compound & case & functional & remark & binding energy (positive if bound) relative to interstitial F 5.2 Å into the amorphous SiO2 (Fermi level at the VBM of Si) [eV] & binding energy (positive if bound) relative to interstitial F 5.2 Å into the amorphous SiO2 (Fermi level at mid-gap of Si) [eV] & binding energy (positive if bound) relative to interstitial F 5.2 Å into the amorphous SiO2 (Fermi level at the CBM of Si) [eV] \\
\hline
Si dangling bond (backed by three O) with added F near the interface of SiO2 on Si(001) (model 3) & 3.6 Å deep in a-SiO2, measured from interface 2 & HSE06 & one site in one model; the site was built around H, so may be tight; a lower structure may be missing; not checked against measurements & 4.44 & 3.96 & 3.39 \\